DFT results

Task: estimate the r²SCAN result for V4C3S2 in P-3m1, no. 164.
Answer: calculated energy gap 0.0 eV

Task: estimate the r²SCAN result for AgCu2AsTe4 in I-42m.
Answer: magnetic moment per atom 0.0 μ_B/atom